Simulation summary

[ωB97X-D3(BJ)] gaseous LaCl3(NH3)⁺, doublet, cation of: amminetrichlorolanthanum: shortest La-Cl distance (center to ligand) = 2.526 Å, longest La-Cl distance (center to ligand) = 2.724 Å, La-N distance = 2.638 Å, smallest Cl-La-Cl angle = 58 degrees, largest Cl-La-Cl angle = 125 degrees, smallest Cl-La-N angle = 86 degrees